Calculated properties

With DFT (PBEsol), we obtain for Cu2Al2S2TeSe (space group Pm) an energy of mixing ΔE_mix (reference states: CuAlSTe and CuAlSSe, both in space group Ama2) of 2.930 meV atom⁻¹.